Computed values

Crystal & Space group & Case & Functional & Remark & Result \\
\hline
(1 1 0)-oriented YZrZn$_{2}$ surface & Fm-3m & 7.2 Å thin film & DFT-PBEsol & - & D(E) averaged from about 0.2 eV below to about 0.2 eV above E$_{F}$ 1.086 states/eV per atom \\
(1 0 0)-oriented BaAg$_{2}$BiAs surface & P4/nmm & 4.7 Å thin film & DFT-r2SCAN & doubtful & D(E) averaged from about 0.2 eV below to about 0.2 eV above E$_{F}$ 0.168 states/eV per atom \\
(0 1 0)-oriented EuIrSn$_{2}$ surface & Cmcm & 11.0 Å thin film & DFT-r2SCAN & - & D(E) averaged from about 0.2 eV below to about 0.2 eV above E$_{F}$ 0.941 states/eV per atom; DOS spin polarization near E$_{F}$ 60.41 %; maximum site-projected spin moment 6.539 μB \\
(11-20)-oriented SrCuGe surface & P6$_{3}$/mmc & 6.2 Å thin film & HISS & - & D(E) averaged from about 0.2 eV below to about 0.2 eV above E$_{F}$ 0.314 states/eV per atom \\
(1 1 1)-oriented dinickel silicide surface & Fm-3m & 15.2 Å thin film & DFT-PBEsol & - & D(E) averaged from about 0.2 eV below to about 0.2 eV above E$_{F}$ 0.608 states/eV per atom \\
HfFeNiSi$_{2}$ & I-4m2 & - & HISS & - & D(E) averaged from about 0.2 eV below to about 0.2 eV above E$_{F}$ 0.268 states/eV per atom \\
(1 0 1)-oriented Ta$_{2}$Pt surface & I4/mcm & 12.0 Å thin film & DFT-PBEsol & - & D(E) averaged from about 0.2 eV below to about 0.2 eV above E$_{F}$ 0.936 states/eV per atom \\
(10-10)-oriented SrZn$_{2}$ surface & P6$_{3}$/mmc & 5.0 Å thin film & DFT-r2SCAN & doubtful & D(E) averaged from about 0.2 eV below to about 0.2 eV above E$_{F}$ 0.460 states/eV per atom \\
BaPdAg2In4 & R-3m & (10-10) surface, 6.7 Å film & DFT-HSE06 & - & D(E) averaged from about 0.2 eV below to about 0.2 eV above E$_{F}$ 0.335 states/eV per atom \\
plutonium trichloride & P6$_{3}$/m & - & DFT-HSE06 & doubtful & D(E) averaged from about 0.2 eV below to about 0.2 eV above E$_{F}$ 0.730 states/eV per atom; DOS spin polarization near E$_{F}$ 100 % \\
(1 0 1)-oriented Co$_{2}$Pt$_{3}$Cu surface & P4/mmm & 10.4 Å thin film & HSE12 & - & D(E) averaged from about 0.2 eV below to about 0.2 eV above E$_{F}$ 0.300 states/eV per atom; DOS spin polarization near E$_{F}$ -10.90 %; maximum site-projected spin moment 2.518 μB \\
CoNiSi2 & Pmc21 & (010) surface, 17.3 Å film & DFT-r2SCAN & - & D(E) averaged from about 0.2 eV below to about 0.2 eV above E$_{F}$ 0.367 states/eV per atom \\
(0 1 0)-oriented ScPd$_{6}$Ga$_{2}$ surface & C2/m & 9.0 Å thin film & rev-vdW-DF2 & - & D(E) averaged from about 0.2 eV below to about 0.2 eV above E$_{F}$ 0.491 states/eV per atom \\
NbPd7 & I4/mmm & (100) surface, 5.9 Å film & DFT-PBEsol & - & D(E) averaged from about 0.2 eV below to about 0.2 eV above E$_{F}$ 0.907 states/eV per atom \\
Zr$_{3}$In & - & (0001) surface slab, with a thickness of about 10 Å & HISS & - & D(E) averaged from about 0.2 eV below to about 0.2 eV above E$_{F}$ 1.137 states/eV per atom \\
(1 1 0)-oriented Hf$_{5}$Zn surface & P4/mmm & 8.9 Å thin film & DFT-HSE06 & - & D(E) averaged from about 0.2 eV below to about 0.2 eV above E$_{F}$ 0.939 states/eV per atom \\
(0 1 0)-oriented Hf$_{2}$MoPtSi$_{2}$ surface & Pmn2$_{1}$ & 13.4 Å thin film & DFT-HSE06 & - & D(E) averaged from about 0.2 eV below to about 0.2 eV above E$_{F}$ 0.359 states/eV per atom \\
(11-20)-oriented PdNi$_{2}$InSb surface & P3m1 & 4.2 Å thin film & DFT-r2SCAN & doubtful & D(E) averaged from about 0.2 eV below to about 0.2 eV above E$_{F}$ 0.780 states/eV per atom \\
(1 1 0)-oriented HfPdAgAl surface & F-43m & 13.6 Å thin film & DFT-r2SCAN & - & D(E) averaged from about 0.2 eV below to about 0.2 eV above E$_{F}$ 0.522 states/eV per atom \\
Eu2PI & R-3m & (11-20) surface, 8.5 Å film & DFT-PBEsol & - & D(E) averaged from about 0.2 eV below to about 0.2 eV above E$_{F}$ 2.458 states/eV per atom; DOS spin polarization near E$_{F}$ 99.75 %; maximum site-projected spin moment 6.848 μB \\
Y6N5F & C2/m & (010) surface, 15.5 Å film & DFT-r2SCAN & - & D(E) averaged from about 0.2 eV below to about 0.2 eV above E$_{F}$ 0.212 states/eV per atom \\
ScHfTe$_{4}$ & P2/m & free-standing 2D crystal, 3-layer stack & DFT (LDA) & - & D(E) averaged from about 0.2 eV below to about 0.2 eV above E$_{F}$ 0.362 states/eV per atom \\
(0 1 0)-oriented TiAl$_{2}$ surface & Pmmn & 3.7 Å thin film & DFT-r2SCAN & - & D(E) averaged from about 0.2 eV below to about 0.2 eV above E$_{F}$ 1.238 states/eV per atom \\
Y$_{5}$RuAg$_{4}$ & - & (101) surface slab, with a thickness of about 10 Å, orientation given in the ordered crystal's own axes & DFT-r2SCAN & - & D(E) averaged from about 0.2 eV below to about 0.2 eV above E$_{F}$ 0.730 states/eV per atom \\
MgCe2Ni2 & P4/mbm & (100) surface, 11.2 Å film & DFT-r2SCAN & doubtful: the cell isn't fully relaxed & D(E) averaged from about 0.2 eV below to about 0.2 eV above E$_{F}$ 1.464 states/eV per atom; DOS spin polarization near E$_{F}$ 36.32 %; maximum site-projected spin moment 0.953 μB \\
(1 1 0)-oriented Cr$_{2}$Co surface & I4/mmm & 8.5 Å thin film & HSE12 & - & D(E) averaged from about 0.2 eV below to about 0.2 eV above E$_{F}$ 0.461 states/eV per atom \\
(0 1 0)-oriented AuAgBiSe$_{3}$ surface & P2$_{1}$/m & 6.1 Å thin film & DFT-HSE06 & - & D(E) averaged from about 0.2 eV below to about 0.2 eV above E$_{F}$ 0.145 states/eV per atom \\
(1 0 0)-oriented TaW$_{3}$Mo$_{4}$ surface & Immm & 7.9 Å thin film & DFT-PBEsol & - & D(E) averaged from about 0.2 eV below to about 0.2 eV above E$_{F}$ 0.940 states/eV per atom \\
La$_{2}$AsSe & I4$_{1}$/amd & - & DFT-r2SCAN & - & D(E) averaged from about 0.2 eV below to about 0.2 eV above E$_{F}$ 0.399 states/eV per atom \\
(1 1 0)-oriented Bi$_{2}$Pd surface & Fm-3m & 9.5 Å thin film & DFT-PBEsol & doubtful & D(E) averaged from about 0.2 eV below to about 0.2 eV above E$_{F}$ 0.547 states/eV per atom \\
Ba3Ag2Sn2 & C2/m & (010) surface, 7.4 Å film & r²SCAN+SOC & - & D(E) averaged from about 0.2 eV below to about 0.2 eV above E$_{F}$ 0.642 states/eV per atom \\
TiW$_{6}$ & R-3 & - & DFT-PBEsol & - & D(E) averaged from about 0.2 eV below to about 0.2 eV above E$_{F}$ 0.496 states/eV per atom \\